First-principles data

Y5Al2Sn (I4/mcm) by r2SCAN+rVV10 => elongation of the equilibrium shape 1, flatness of the equilibrium shape 1.122, share of the equilibrium shape on its main form of face 20 %, mean surface energy of the equilibrium shape 1.26 J/m², formation energy of a 5 nm particle -0.286 eV per atom, sphericity of the equilibrium shape 0.98
Ti2GaN (P63/mmc, hexagonal) by r2SCAN+rVV10 => elongation of the equilibrium shape 1.34, flatness of the equilibrium shape 1, share of the equilibrium shape on its main form of face 43 %, mean surface energy of the equilibrium shape 2.28 J/m², formation energy of a 5 nm particle -1.138 eV per atom, sphericity of the equilibrium shape 0.94
ScHf5N6 (C2/m, monoclinic) by r²SCAN => elongation of the equilibrium shape 1, flatness of the equilibrium shape 1.003, mean surface energy of the equilibrium shape 1.67 J/m², formation energy of a 5 nm particle -1.790 eV per atom, sphericity of the equilibrium shape 0.81
Lu4Hf3O12 (P-1, triclinic) by r²SCAN => elongation of the equilibrium shape 1.08, flatness of the equilibrium shape 1.09, share of the equilibrium shape on its main form of face 28 %, mean surface energy of the equilibrium shape 1.136 J/m², formation energy of a 5 nm particle -3.724 eV per atom, sphericity of the equilibrium shape 0.85
Li2La2Co15 (R-3m, rhombohedral) by r²SCAN => elongation of the equilibrium shape 1.009, flatness of the equilibrium shape 1, share of the equilibrium shape on its main form of face 29 %, mean surface energy of the equilibrium shape 1.74 J/m², formation energy of a 5 nm particle 0.205 eV per atom, sphericity of the equilibrium shape 0.98
pseudobrookite-type Al2TiO5 by r²SCAN => elongation of the equilibrium shape 1.13, flatness of the equilibrium shape 1.14, share of the equilibrium shape on its main form of face 65 %, mean surface energy of the equilibrium shape 1.07 J/m², formation energy of a 5 nm particle -3.195 eV per atom, sphericity of the equilibrium shape 0.84
perovskite CaFeO3 (Pnma, orthorhombic) by r²SCAN => elongation of the equilibrium shape 1.04, flatness of the equilibrium shape 1.014, mean surface energy of the equilibrium shape 1.01 J/m², formation energy of a 5 nm particle -2.189 eV per atom, sphericity of the equilibrium shape 0.92
Ga2VO4 (Imma, orthorhombic) by r²SCAN => elongation of the equilibrium shape 1.03, flatness of the equilibrium shape 1.208, share of the equilibrium shape on its main form of face 39 %, mean surface energy of the equilibrium shape 0.90 J/m², formation energy of a 5 nm particle -2.061 eV per atom, sphericity of the equilibrium shape 0.91
GeVO2 (R-3m, rhombohedral) by r²SCAN => elongation of the equilibrium shape 1, flatness of the equilibrium shape 1.72, share of the equilibrium shape on its main form of face 37 %, mean surface energy of the equilibrium shape 0.64 J/m², formation energy of a 5 nm particle -1.761 eV per atom, sphericity of the equilibrium shape 0.89
Zr2TaSi2 (P4/mbm, tetragonal) by r²SCAN => elongation of the equilibrium shape 1, flatness of the equilibrium shape 1.03, share of the equilibrium shape on its main form of face 39 %, mean surface energy of the equilibrium shape 2.315 J/m², formation energy of a 5 nm particle -0.565 eV per atom, sphericity of the equilibrium shape 0.96
Ca3CdSe4 (P-43m, cubic) by r2SCAN+rVV10 => elongation of the equilibrium shape 1, flatness of the equilibrium shape 1, mean surface energy of the equilibrium shape 0.55 J/m², formation energy of a 5 nm particle -1.500 eV per atom, sphericity of the equilibrium shape 0.917
AgMg3Se4 (Pm-3m) by r2SCAN+rVV10 => elongation of the equilibrium shape 1, flatness of the equilibrium shape 1, mean surface energy of the equilibrium shape 0.528 J/m², formation energy of a 5 nm particle -1.020 eV per atom
Ti4N (P2/m, monoclinic) by r²SCAN => elongation of the equilibrium shape 1.02, flatness of the equilibrium shape 1.07, share of the equilibrium shape on its main form of face 26 %, mean surface energy of the equilibrium shape 2.257 J/m², formation energy of a 5 nm particle -0.586 eV per atom, sphericity of the equilibrium shape 0.94
MgCdO2 (R-3m) by r²SCAN => elongation of the equilibrium shape 1.02, flatness of the equilibrium shape 1, share of the equilibrium shape on its main form of face 100 %, mean surface energy of the equilibrium shape 0.84 J/m², formation energy of a 5 nm particle -1.981 eV per atom, sphericity of the equilibrium shape 0.806
SrTe2 (I4/mcm, tetragonal) by r2SCAN+rVV10 => elongation of the equilibrium shape 1, flatness of the equilibrium shape 1.127, share of the equilibrium shape on its main form of face 44 %, mean surface energy of the equilibrium shape 0.56 J/m², formation energy of a 5 nm particle -1.195 eV per atom, sphericity of the equilibrium shape 0.95
GaSn2Sb (I-42d) by r2SCAN+rVV10 => elongation of the equilibrium shape 1, flatness of the equilibrium shape 1.02, mean surface energy of the equilibrium shape 0.65 J/m², formation energy of a 5 nm particle 0.145 eV per atom, sphericity of the equilibrium shape 0.94, share of the equilibrium shape on {001} 3.8 %
La3PtSi3 (Imm2, orthorhombic) by r2SCAN+rVV10 => elongation of the equilibrium shape 1.1, flatness of the equilibrium shape 1.34, share of the equilibrium shape on its main form of face 54 %, mean surface energy of the equilibrium shape 1.01 J/m², formation energy of a 5 nm particle -0.759 eV per atom, sphericity of the equilibrium shape 0.88
Sc2TiN (Immm, orthorhombic) by r²SCAN => elongation of the equilibrium shape 1.01, flatness of the equilibrium shape 1.361, share of the equilibrium shape on its main form of face 32 %, mean surface energy of the equilibrium shape 1.58 J/m², formation energy of a 5 nm particle -0.811 eV per atom, sphericity of the equilibrium shape 0.89
Sc5Hf5Ge6 (Amm2, orthorhombic) by r2SCAN+rVV10 => elongation of the equilibrium shape 1.02, flatness of the equilibrium shape 1.199, mean surface energy of the equilibrium shape 1.88 J/m², formation energy of a 5 nm particle -0.551 eV per atom, sphericity of the equilibrium shape 0.95
Cu8Ge3 (C2/m) by r2SCAN+rVV10 => elongation of the equilibrium shape 1.08, flatness of the equilibrium shape 1.06, share of the equilibrium shape on its main form of face 38 %, mean surface energy of the equilibrium shape 1.212 J/m², formation energy of a 5 nm particle 0.170 eV per atom, sphericity of the equilibrium shape 0.92
SrPdIn (Pnma, orthorhombic) by r2SCAN+rVV10 => elongation of the equilibrium shape 1.05, flatness of the equilibrium shape 1.11, share of the equilibrium shape on its main form of face 36 %, mean surface energy of the equilibrium shape 0.893 J/m², formation energy of a 5 nm particle -0.540 eV per atom, sphericity of the equilibrium shape 0.94
Nb4O5 (P42/nmc, tetragonal) by r2SCAN+rVV10 => elongation of the equilibrium shape 1.06, flatness of the equilibrium shape 1, mean surface energy of the equilibrium shape 1.849 J/m², formation energy of a 5 nm particle -2.282 eV per atom, sphericity of the equilibrium shape 0.91
BaNdMn2O5 (P4/mmm, tetragonal) by r²SCAN => elongation of the equilibrium shape 1, flatness of the equilibrium shape 1.153, share of the equilibrium shape on its main form of face 57 %, mean surface energy of the equilibrium shape 1.05 J/m², formation energy of a 5 nm particle -2.670 eV per atom, sphericity of the equilibrium shape 0.92
NaZr4Se8 (R-3m, rhombohedral) by r2SCAN+rVV10 => elongation of the equilibrium shape 1, flatness of the equilibrium shape 2.63, share of the equilibrium shape on its main form of face 45 %, mean surface energy of the equilibrium shape 0.41 J/m², formation energy of a 5 nm particle -1.473 eV per atom, sphericity of the equilibrium shape 0.79
Co2Sn13 (P-1, triclinic) by r2SCAN+rVV10 => elongation of the equilibrium shape 1.07, flatness of the equilibrium shape 1.09, share of the equilibrium shape on its main form of face 19 %, mean surface energy of the equilibrium shape 0.67 J/m², formation energy of a 5 nm particle 0.226 eV per atom, sphericity of the equilibrium shape 0.92
Sc2HfO5 (Cmcm, orthorhombic) by r²SCAN => elongation of the equilibrium shape 1.16, flatness of the equilibrium shape 1.04, share of the equilibrium shape on its main form of face 44 %, mean surface energy of the equilibrium shape 1.13 J/m², formation energy of a 5 nm particle -3.692 eV per atom, sphericity of the equilibrium shape 0.875
Pr4BBr5 (C2/m, monoclinic) by r2SCAN+rVV10 => elongation of the equilibrium shape 2.03, flatness of the equilibrium shape 1.345, share of the equilibrium shape on its main form of face 43 %, mean surface energy of the equilibrium shape 0.34 J/m², formation energy of a 5 nm particle -1.536 eV per atom, sphericity of the equilibrium shape 0.81
ErNi4P2 (P42/mnm) by r²SCAN => elongation of the equilibrium shape 1, flatness of the equilibrium shape 1.05, mean surface energy of the equilibrium shape 1.74 J/m², formation energy of a 5 nm particle -0.711 eV per atom, sphericity of the equilibrium shape 0.95, share of the equilibrium shape on {001} 3.7 %
anti-ThCr2Si2-type Gd2BiO2 by r²SCAN => elongation of the equilibrium shape 1, flatness of the equilibrium shape 1, share of the equilibrium shape on its main form of face 50 %, mean surface energy of the equilibrium shape 0.83 J/m², formation energy of a 5 nm particle -2.720 eV per atom, sphericity of the equilibrium shape 0.90
NbS (P-6m2) by r²SCAN (remark: with most of the surface rearranged) => elongation of the equilibrium shape 1.07, flatness of the equilibrium shape 1, share of the equilibrium shape on its main form of face 59 %, mean surface energy of the equilibrium shape 1.10 J/m², formation energy of a 5 nm particle -0.936 eV per atom, sphericity of the equilibrium shape 0.96
LiLa2Se3 (P-3m1, trigonal) by r2SCAN+rVV10 => elongation of the equilibrium shape 1, flatness of the equilibrium shape 1.77, share of the equilibrium shape on its main form of face 52 %, mean surface energy of the equilibrium shape 0.54 J/m², formation energy of a 5 nm particle -1.925 eV per atom, sphericity of the equilibrium shape 0.83
LiSc6Ir5 (Immm, orthorhombic) by r²SCAN (remark: with most of the surface rearranged) => elongation of the equilibrium shape 1.01, flatness of the equilibrium shape 1.041, share of the equilibrium shape on its main form of face 26 %, mean surface energy of the equilibrium shape 1.80 J/m², formation energy of a 5 nm particle -0.755 eV per atom, sphericity of the equilibrium shape 0.97